- monoclinic Fr<sub>2</sub>Hg<sub>2</sub>Li<sub>2</sub>Se<sub>3</sub>Te (C2): r²SCAN E<sub>f</sub> -0.99 eV/atom